Calculated properties

amorphous oxide of Ga and Zn in the atomic ratio 2:1, Ga atom (neighbours O at 1.81, 1.84, 1.86 and 1.90 Å; nearest metal Zn at 2.83 Å), quenched sample no. 1, free of defects | LAK ΔSCF on r2SCAN geometries (remark: not checked against measurements; a learned potential made the glass) | ΔEB(Ga 2p) with respect to the pristine-film Ga average -0.22 eV
amorphous InGaZnO4, metal with a share of the trapped electrons at an O vacancy holding one H (charge -1; with two electrons trapped on metals) | r2SCAN ΔSCF (remark: not checked against measurements; a learned potential made the glass; without the cell's charged background, about 0.2 eV higher per unit of positive charge; some sites may ionize in a larger cell; some sites aren't minima in HSE06; some sites include a lasting rearrangement of the glass; most sites are probably less stable than at charge +1) | avg. ΔBE(Ga 2p) (25 Ga sites, vs. mean Ga BE of the defect-free film) -0.53 eV | minimum Ga 2p core-level binding-energy shift over 25 Ga sites (relative to the Ga mean in the defect-free film) -1.06 eV | shift in Ga 2p core-electron binding energy (ΔCEBE) from the Ga average of the film without defects, maximum of 25 gallium sites -0.01 eV | avg. ΔBE(In 3d) (36 In sites, vs. mean In BE of the defect-free film) -0.40 eV | minimum In 3d core-level binding-energy shift over 36 In sites (relative to the In mean in the defect-free film) -1.02 eV | shift in In 3d core-electron binding energy (ΔCEBE) from the In average of the film without defects, maximum of 36 indium sites 0.39 eV
amorphous oxide of Ga and Zn in the atomic ratio 5:1, Ga atom (neighbours O at 1.88, 1.91, 2.04 and 2.07 Å; H at 1.59 Å; nearest metal Ga at 2.90 Å; 1.58 Å from the defect) at an O vacancy holding one H (charge -1; as H on metal; the missing O was bonded to 3 Ga; nearest metals Ga at 1.5 Å, Ga at 1.7 Å, Ga at 1.9 Å, Ga at 3.3 Å and Ga at 3.5 Å) | LAK ΔSCF on r2SCAN geometries (remark: not checked against measurements; a learned potential made the glass; metals trap two of the electrons, and in HSE06 such forms are almost never as stable as charge +1; without the cell's charged background, about 0.2 eV higher per unit of positive charge) | ΔEB(Ga 2p) with respect to the pristine-film Ga average -0.31 eV
GaP (gallium phosphide), P vacancy (V_P), charge -1, atom: Ga with 3 P at 2.38 to 2.58 Å and 1 Ga at 2.77 Å, 2.0 Å from the defect | HSE06 ΔSCF on r2SCAN geometries (remark: such values missed their lab check, which had only other elements) | Ga 2p BE shift vs. pristine crystal -0.54 eV
amorphous In-Ga-Zn oxide (In:Ga:Zn = 1:3:6), Ga atom (neighbours O at 1.83, 1.88 and 1.88 Å; H at 1.59 Å; nearest metal Zn at 3.05 Å; 1.59 Å from the defect) at an O vacancy holding one H (charge +1; as H on metal; the missing O was bonded to 2 Ga and 2 Zn; nearest metals Ga at 1.8 Å, Ga at 2.3 Å, Zn at 2.3 Å, Zn at 2.5 Å and Zn at 3.2 Å) | r2SCAN ΔSCF (remark: not checked against measurements; a learned potential made the glass; without the cell's charged background, about 0.2 eV higher per unit of positive charge) | ΔEB(Ga 2p) with respect to the pristine-film Ga average -0.03 eV
amorphous In-Ga-Zn-O (In:Ga:Zn = 1:1:2), Ga atom (with a share of the trapped electrons; neighbours O at 1.90, 1.93 and 2.14 Å; nearest metal Ga at 2.55 Å; 1.46 Å from the defect) at an O vacancy (charge 0; the missing O was bonded to 2 Ga and 1 Zn; nearest metals Ga at 1.5 Å, Ga at 1.8 Å, Ga at 3.2 Å, Zn at 3.3 Å and Zn at 3.4 Å) | HSE06 ΔSCF on r2SCAN geometries (remark: not checked against measurements; a learned potential made the glass; includes a lasting rearrangement of the glass) | ΔEB(Ga 2p) with respect to the pristine-film Ga average -0.06 eV
monoclinic gallium oxide, H–N defect pair (H_i–N_O), charge 0, on the O site with 3 Ga at 1.84 to 1.94 Å, atom: Ga with 3 O at 1.83 to 1.89 Å and 1 N at 1.88 Å, 1.9 Å from the defect | HSE06 ΔSCF on r2SCAN geometries (remark: such values missed their lab check, which had only other elements) | Ga 2p binding energy shift with respect to the corresponding site in the pristine bulk -0.21 eV | Ga 2p core-level shift with respect to the site-averaged pristine bulk value -0.16 eV
amorphous In-Ga-Zn-O (In:Ga:Zn = 1:3:2), Ga atom (neighbours O at 1.81, 1.83, 1.89 and 1.91 Å; nearest metal In at 3.03 Å), quenched sample no. 4, free of defects | r2SCAN ΔSCF (remark: not checked against measurements; a learned potential made the glass) | ΔEB(Ga 2p) with respect to the pristine-film Ga average -0.04 eV
amorphous oxide of Ga and Zn in the atomic ratio 1:1, Ga atom (neighbours O at 1.83, 1.83, 1.84 and 1.87 Å; nearest metal Zn at 3.10 Å; 2.27 Å from the defect) at interstitial H (charge +1; as a hydroxyl; nearest metals Ga at 2.3 Å, Zn at 2.3 Å, Ga at 2.4 Å, Ga at 2.6 Å and Zn at 2.8 Å) | r2SCAN ΔSCF (remark: not checked against measurements; a learned potential made the glass; without the cell's charged background, about 0.2 eV higher per unit of positive charge) | ΔEB(Ga 2p) with respect to the pristine-film Ga average 0.54 eV
SiO2 on the polar faces of GaN, Ga atom (bonded to 4 N at 1.84 to 1.97 Å; 1.8 Å from the defect's centre; 1.5 Å into the GaN from the interface at the N face (000-1) of GaN) at an N dangling bond (backed by three Ga) (charge -1; 1.0 Å into the GaN from the interface at the N face (000-1) of GaN) in a stack | r2SCAN ΔSCF on HSE06 geometries (remark: atoms' shifts narrowly missed their lab check; one small model of the interface) | Ga 2p binding energy shift referenced to the average in the interior of defect-free GaN -1.01 eV
amorphous oxide of In and Ga in the atomic ratio 3:1, Ga atom (with a share of the trapped electrons; neighbours O at 1.86, 1.88 and 1.94 Å; nearest metal In at 2.66 Å; 1.47 Å from the defect) at an O vacancy (charge 0; the missing O was bonded to 3 In and 1 Ga; nearest metals Ga at 1.5 Å, In at 1.8 Å, In at 2.4 Å, In at 3.3 Å and Ga at 3.3 Å) | r2SCAN ΔSCF (remark: not checked against measurements; a learned potential made the glass) | ΔEB(Ga 2p) with respect to the pristine-film Ga average -0.35 eV
amorphous In-Ga-Zn-O (In:Ga:Zn = 2:1:2), Ga atom (neighbours O at 1.81, 1.84 and 1.84 Å; H at 1.65 Å; nearest metal Zn at 3.12 Å; 1.65 Å from the defect) at an O vacancy holding one H (charge -1; as H on metal; the missing O was bonded to 1 In, 1 Ga and 1 Zn; nearest metals Ga at 1.8 Å, Zn at 2.0 Å, In at 2.5 Å, Zn at 3.0 Å and Zn at 3.3 Å) | LAK ΔSCF on r2SCAN geometries (remark: not checked against measurements; a learned potential made the glass; it may ionize in a larger cell; metals trap two of the electrons, and in HSE06 such forms are almost never as stable as charge +1; includes a lasting rearrangement of the glass; without the cell's charged background, about 0.2 eV higher per unit of positive charge) | ΔEB(Ga 2p) with respect to the pristine-film Ga average 0.08 eV
amorphous InGaZnO4 capped with amorphous HfO2, Ga atom (bonded to 3 O at 1.80 to 1.82 Å and 1 F at 1.88 Å; bonded to the added F; 3.3 Å into the amorphous InGaZnO4 from the interface) at an O vacancy with added F (charge +1; 2.6 Å into the amorphous InGaZnO4 from the interface) in a stack | r2SCAN ΔSCF on HSE06 geometries (remark: atoms' shifts narrowly missed their lab check; one small model of the interface; includes a wider rearrangement of the stack) | XPS binding-energy shift of Ga 2p from the same atom's defect-free value 0.78 eV
amorphous oxide of In and Ga in the atomic ratio 1:2, Ga atom (with a share of the trapped electrons; neighbours O at 1.86, 1.96, 2.01 and 2.14 Å; nearest metal In at 2.91 Å; 1.93 Å from the defect) at an O vacancy (charge 0; the missing O was bonded to 1 In and 3 Ga; nearest metals In at 1.8 Å, Ga at 1.9 Å, Ga at 2.3 Å, Ga at 2.3 Å and Ga at 3.2 Å) | LAK ΔSCF on r2SCAN geometries (remark: not checked against measurements; a learned potential made the glass) | ΔEB(Ga 2p) with respect to the pristine-film Ga average -0.37 eV
GaAs (gallium arsenide), substitutional Si on the As site (Si_As), charge -1, atom: Ga with 1 Si at 2.37 Å and 3 As at 2.47 Å, 2.4 Å from the defect | PBEsol ΔSCF on r2SCAN geometries (remark: such values missed their lab check, which had only other elements; one k-point can split like atoms by about 0.3 eV) | Ga 2p BE shift vs. pristine crystal -0.55 eV
CuAu-I ordered InGaAs2 in P-4m2, antisite As on the Ga sublattice (As_Ga), In and Ga in alternate (001) planes (the real alloy is mostly random), charge +2, atom: Ga with 4 As at 2.46 to 2.56 Å, 4.2 Å from the defect | PBEsol ΔSCF on r2SCAN geometries (remark: such values missed their lab check, which had only other elements; one k-point can split like atoms by about 0.3 eV; less sure, as charge may have moved towards the hole) | Ga 2p BE shift vs. pristine crystal 0.44 eV
amorphous In-Ga-Zn oxide (In:Ga:Zn = 3:1:2), Ga atom (neighbours O at 1.84, 1.85 and 1.87 Å; H at 1.59 Å; nearest metal Ga at 3.08 Å; 1.59 Å from the defect) at an O vacancy holding two H (charge 0; as two H on metals; the missing O was bonded to 2 In and 1 Ga; nearest metals Ga at 1.8 Å, In at 2.1 Å, In at 2.4 Å, Ga at 3.4 Å and Zn at 3.5 Å) | HSE06 ΔSCF on r2SCAN geometries (remark: not checked against measurements; a learned potential made the glass) | ΔEB(Ga 2p) with respect to the pristine-film Ga average 0.40 eV
amorphous In-Ga-Zn-O (In:Ga:Zn = 1:4:1), Ga atom (neighbours O at 1.83, 1.84, 1.87 and 1.90 Å; nearest metal Ga at 2.87 Å; 2.75 Å from the defect) at interstitial H (charge +1; as a hydroxyl; nearest metals Ga at 2.5 Å, In at 2.7 Å, Ga at 2.8 Å, In at 3.1 Å and Ga at 3.2 Å) | r2SCAN ΔSCF (remark: not checked against measurements; a learned potential made the glass; without the cell's charged background, about 0.2 eV higher per unit of positive charge) | ΔEB(Ga 2p) with respect to the pristine-film Ga average 0.12 eV
Al2O3 film on the As-terminated In0.5Ga0.5As(001) substrate, Ga atom (bonded to 4 As at 2.49 to 2.83 Å; 2.5 Å from the defect's centre; 2.5 Å into the In0.5Ga0.5As from the interface) at an As dangling bond (backed by one As, one Ga and one In) (charge -1; 1.0 Å into the In0.5Ga0.5As from the interface) in a stack | PBEsol ΔSCF on HSE06 geometries (remark: atoms' shifts narrowly missed their lab check; one small model of the interface; the alloy is an ordered stand-in) | XPS binding-energy shift of Ga 2p from the same atom's defect-free value -0.38 eV | initial-state part of the defect-induced Ga 2p BE shift (same atom, with vs. without the defect) -0.40 eV | final-state component of the Ga 2p CLS vs. the same atom in the defect-free cell 0.02 eV
amorphous In-Ga-Zn-O (In:Ga:Zn = 2:2:1), Ga atom (neighbours O at 1.80, 1.83, 1.85 and 1.90 Å; nearest metal Ga at 3.00 Å), quenched sample no. 4, free of defects | r2SCAN ΔSCF (remark: not checked against measurements; a learned potential made the glass) | ΔEB(Ga 2p) with respect to the pristine-film Ga average -0.08 eV
amorphous In-Ga-Zn-O (In:Ga:Zn = 1:2:1), Ga atom (with a share of the trapped electrons; neighbours O at 2.02, 2.06 and 2.12 Å; nearest metal Ga at 2.85 Å; 3.99 Å from the defect) at interstitial H (charge -1; as a hydroxyl; nearest metals Zn at 2.4 Å, Ga at 2.5 Å, Zn at 2.6 Å, Ga at 2.7 Å and Zn at 2.7 Å) | HSE06 ΔSCF on r2SCAN geometries (remark: not checked against measurements; a learned potential made the glass; it may ionize in a larger cell; metals trap two of the electrons, and in HSE06 such forms are almost never as stable as charge +1; without the cell's charged background, about 0.2 eV higher per unit of positive charge) | ΔEB(Ga 2p) with respect to the pristine-film Ga average -1.16 eV
amorphous In-Ga-Zn-O (In:Ga:Zn = 2:1:1), Ga atom (with a share of the trapped electrons; neighbours O at 1.81, 1.85 and 1.93 Å; nearest metal In at 2.67 Å; 1.91 Å from the defect) at an O vacancy (charge 0; the missing O was bonded to 3 In and 1 Ga; nearest metals In at 1.8 Å, Ga at 1.9 Å, In at 2.6 Å, In at 3.4 Å and In at 3.6 Å) | LAK ΔSCF on r2SCAN geometries (remark: not checked against measurements; a learned potential made the glass) | ΔEB(Ga 2p) with respect to the pristine-film Ga average -0.65 eV
a-Al2O3/β-Ga2O3(-201), Ga atom (bonded to 1 H at 1.74 Å and 3 O at 1.79 to 1.82 Å; bonded to the added H; 0.6 Å into the β-Ga2O3 from the interface) at an O vacancy with added H (charge +1; 1.0 Å into the β-Ga2O3 from the interface) in a stack | PBEsol ΔSCF on HSE06 geometries (remark: atoms' shifts narrowly missed their lab check; one small model of the interface; the glass has partly ordered) | core-level Ga 2p binding-energy shift (relative to the mean line inside the β-Ga2O3 without the defect) 0.56 eV | initial-state part of the Ga 2p shift (relative to the mean line inside the β-Ga2O3 without the defect) 0.94 eV | final-state (screening) part of the Ga 2p shift (relative to the mean line inside the β-Ga2O3 without the defect) -0.38 eV